Computed values

HSE06 ΔSCF on r²SCAN+rVV10 geometries predicts that a surface Zr atom (bonded to 6 O; 1.8 Å below the adsorbate-free surface's top heavy atom) beside reacted XeF2 (split into Xe (with no bond to the surface) and 2 × F (on Zr)) on hydroxylated m-ZrO<sub>2</sub>(-111) at a bridging OH coverage of 4.5 nm⁻² (coverage 0.75 per nm²) (remark: its lab check passed, but had no case like this; its calibration, in a metal, may not carry over; other products may be lower; less sure for a transition metal in a compound) has a Zr 3d5/2 binding energy (referenced to the vacuum level of the adsorbate-free surface, calibrated to one measured line) of 186.13 eV.